First-principles data

Compound  Space group  System  Theory  Formation energy [eV]
rhombohedral ordered In₀.₅Ga₁.₅O₃  R3  neutral interstitial F atom (Fᵢ), 40-atom supercell, referenced to the pure elements  SevenNet-l3i5 (machine-learned potential)  1.05